Simulation summary

## (0001)-oriented Sc₅Si₃ surface (P6₃/mcm)
r²SCAN results
surface energy: 1.4 J/m2

## NaCuZrS₃ (Cmcm)
HSE results
net moment: 0.0 μB/atom